First-principles data

When C2/c MgGeO3 (010)/Pbam Bi2Al4O9 (100) is calculated with r2SCAN+rVV10, the work of separation is 0.178 J/m², the shortest distance across is 2.66 Å and the interface dipole is -0.177 eV.